Calculated properties

- Zn$_{7}$S$_{4}$Se$_{3}$ (R3m), R3m-ordered, unlike-pair fraction 29%: r²SCAN+D4 (remark: doubtful: it includes the strain energy of another functional's geometry) total energy with respect to the R3m configuration with 14% unlike-atom pairs 0.059 meV/atom